r²SCAN run on gallium arsenide (GaAs) (space group F-43m, #216), V_Ga at the As core of the vacancy-type Frank partial, partial with b = 1/3⟨111⟩ bounding a (111) stacking fault, ξ ∥ ⟨110⟩, lowest-energy core of those found, 1 defect per 16.0 Å of line length (remark: this method missed its lab check in Si; includes the potential of a charged line, which depends on the cell; may include the metastable core's own relaxation) finished: binding energy to the dislocation (positive = attractive) for a mid-gap Fermi level, charge state -1 at the core and -2 in the bulk = 2.57 eV, binding energy to the dislocation in charge state -1 (positive = attractive) = 2.75 eV, binding energy to the dislocation in charge state -3 (positive = attractive) = 1.89 eV
dielectric-dependent r²SCAN hybrid on r²SCAN geometries run on SiC (space group P63mc), interstitial Al at the C core of the basal 30° Shockley partial, 4H polytype, Burgers vector 1/3⟨1-100⟩, line along ⟨11-20⟩, glide plane (0001), core structure: glide set, with its core atoms paired along the line, one defect per 12.3 Å of line (remark: the same calculation in r2SCAN missed its lab check in Si) finished: binding energy to the dislocation (positive = attractive) for a mid-gap Fermi level, charge state +1 at the core and +3 in the bulk = 4.70 eV
HSE06 on r²SCAN geometries run on germanium (Ge) (space group Fd-3m, #227), Se substituting for Ge at the 90° Shockley partial, Burgers vector 1/6⟨112⟩, line along ⟨110⟩, glide plane (111), core structure: glide set, with the double-period reconstruction, one defect per 16.1 Å of line (remark: the same calculation in r2SCAN missed its lab check in Si; an electronic state is unsure) finished: binding energy to the dislocation (positive = attractive) for a mid-gap Fermi level, charge state 0 at the core and +1 in the bulk = 1.16 eV, binding energy to the dislocation in charge state 0 (positive = attractive) = 1.41 eV
r²SCAN run on silicon (Si) (space group Fd-3m, #227), Pd substituting for Si at the 90° Shockley partial, Burgers vector 1/6⟨112⟩, line along ⟨110⟩, glide plane (111), core structure: glide set, with the double-period reconstruction, one defect per 15.4 Å of line (remark: this method missed its lab check) finished: binding energy to the dislocation (positive = attractive) at a Fermi level 0.07 eV above the VBM = 1.02 eV, binding energy to the dislocation (positive = attractive) at a Fermi level 0.59 eV above the VBM = 1.19 eV